Computed values

DFT-PBEsol run on InLiO [#123], under 7.5 GPa finished: cell parameter a = 2.882 Å, cell length c = 4.393 Å, crystallographic density D_x = 6.270 g/cm^3, average nearest-neighbor distance = 2.091 Å, shortest In–neighbor distance in the first coordination shell = 2.196 Å, longest In bond length in the first coordination shell = 2.196 Å
hybrid DFT (HSE06) run on ScAl3O6 [P-3m1] finished: theoretical E_g (direct) = 6.059 eV
DFT-PBE run on MgZn5O6 [#146], +1% biaxial strain parallel to (0001) finished: out-of-plane strain ε_⊥ for the (0001) orientation = -0.968 %
DFT-PBE run on HfZrTaS6, two-dimensional crystal, ε_biax = +1.5% in plane finished: workfunction = 5.19 eV
PET-OMat-S (machine-learned potential) run on Ta2WRu [#123], +3% axial strain along [110] at fixed cross-section (remark: without LO-TO splitting) finished: highest Γ-point phonon frequency = 201 cm-1
DFT-PBEsol run on AlBi2FeO6 [R3], on the lattice of ScBi2FeO6 (remark: doubtful) finished: direction-averaged hole mass m_h (harmonic mean) = 5.309 m_0
PBEsol+D3(BJ) run on Bi2Se3, two-dimensional crystal finished: ionization potential = 5.86 eV
DFT-PBE run on HfTaC2 [#123] finished: crystallographic density D_x = 13.48 g/cm^3, average nearest-neighbor distance = 2.270 Å, cell parameter a = 3.225 Å, cell length c = 4.539 Å, mean Ta-site bond distance (CN = 6) = 2.277 Å [measured: Ta0.5Hf0.5C (alloy, rock salt, Fm-3m): density 13.6 g/cm³ (X-ray diffraction)]
PET-OMat-S (machine-learned potential) run on ordered VSe0.5Te0.5 [#187] (remark: not the ground state) finished: atomic volume = 20.1 Å³ per atom
PBE+D3 run on GeC7 [#187] finished: mean density of states in a window of roughly ±0.2 eV centred on E_F = 0.052 states/eV per atom
SCAN run on LiPdGa2 [#221] (remark: doubtful: it includes the strain energy of another functional's geometry) finished: formation energy from the elements = -0.49 eV/atom
DFT (r2SCAN) run on KLaHf2O6 [#225] finished: atomic volume = 13.9 Å³ per atom